Computed values

Mo0.75W0.25Se2 on Sb2Te2Se by r²SCAN+rVV10 with HSE06 band edges => band offset CBM(Mo0.75W0.25Se2) − CBM(Sb2Te2Se) 0.657 eV
PtTeS on MoSe2 by r²SCAN+rVV10 with HSE06 band edges => band offset CBM(PtTeS) − CBM(MoSe2) -1.25 eV
vertical PtSTe/WS2 heterostructure of monolayers by r²SCAN+rVV10 with HSE06 band edges => band offset CBM(PtSTe) − CBM(WS2) -0.00903 eV
HfS2 on PtTe2 by r²SCAN+rVV10 with HSE06 band edges (remark: unreliable, as it has next to no gap) => band offset CBM(HfS2) − CBM(PtTe2) -0.712 eV
SnSe2 on PdS2 by r²SCAN+rVV10 with HSE06 band edges => band offset CBM(SnSe2) − CBM(PdS2) -1.03 eV
vertical PtS2/MoS2 heterostructure of monolayers by r²SCAN+rVV10 with HSE06 band edges => band offset CBM(PtS2) − CBM(MoS2) -0.0994 eV
vertical Mo0.25W0.75Te2/WSeS heterostructure of monolayers by r²SCAN+rVV10 with HSE06 band edges => band offset CBM(Mo0.25W0.75Te2) − CBM(WSeS) 0.338 eV
vertical HfS2/BiOI heterostructure of monolayers by r²SCAN+rVV10 with HSE06 band edges => band offset CBM(HfS2) − CBM(BiOI) -0.0840 eV
vertical ZrS2/MoSSe heterostructure of monolayers by r²SCAN+rVV10 with HSE06 band edges => band offset CBM(ZrS2) − CBM(MoSSe) -1.31 eV
vertical ZrSe2/HfS2 heterostructure of monolayers by r²SCAN+rVV10 with HSE06 band edges => band offset CBM(ZrSe2) − CBM(HfS2) -0.0593 eV
vertical Sb2Te2Se/antimonene heterostructure of monolayers by r²SCAN+rVV10 with HSE06 band edges => band offset CBM(Sb2Te2Se) − CBM(antimonene) -1.01 eV
vertical MoTe2/MoS2 heterostructure of monolayers by r²SCAN+rVV10 with HSE06 band edges => band offset CBM(MoTe2) − CBM(MoS2) 0.387 eV